Simulation summary

Compound; Space group; Functional; Result
CsPdScCl6; No. 149; r²SCAN+rVV10 shifted to the HSE06 gap; "refractive index at 589 nm (across c) 1.83; refractive index at 589 nm (along c) 1.78"
Ba2YCoO5; No. 4; r²SCAN+U shifted to the HSE06 gap; "refractive index at 589 nm (along b) 2.01; refractive index at 589 nm (at 6° from c) 2.01; refractive index at 589 nm (nearly perpendicular to the bc plane) 2.07"
La3NiFeS7; P63; r²SCAN shifted to the HSE06 gap; "refractive index at 589 nm (across c) 2.86; refractive index at 589 nm (along c) 2.90"
Sr2CrO3Cl; P4/nmm; r²SCAN+U shifted to the HSE06 gap; "refractive index at 589 nm (across c) 1.95; refractive index at 589 nm (along c) 1.96"
Cs2Y2Te3Se; No. 156; r²SCAN+rVV10 shifted to the HSE06 gap; "refractive index at 589 nm (across c) 2.74; refractive index at 589 nm (along c) 2.57"
SrAu2SiS4; No. 23; r²SCAN+rVV10 shifted to the HSE06 gap; "refractive index at 589 nm (along a) 2.72; refractive index at 589 nm (along b) 2.61; refractive index at 589 nm (along c) 2.66"
CeCuNTe; No. 129; r²SCAN shifted to the HSE06 gap; "refractive index at 589 nm (across c) 3.62; refractive index at 589 nm (along c) 3.83"
CsRbAgCl3; P21/m; r²SCAN+rVV10 shifted to the HSE06 gap; "refractive index at 589 nm (at 32° from a) 1.63; refractive index at 589 nm (at 21° from c) 1.64; refractive index at 589 nm (along b) 1.65"